Computed values

Zr3O (R-3c) by MACE-MPA-0 (machine-learned potential) → formation energy per atom -1.4 eV per atom
Ru2CaBaO6 (P4/mmm), in the BaSrRu2O6 lattice by PBE (remark: doubtful) → near-Fermi-level density of states (DOS, window half-width ≈ 0.2 eV) 0.454 states/eV per atom, max. atomic spin moment m_s 1.312 μ_B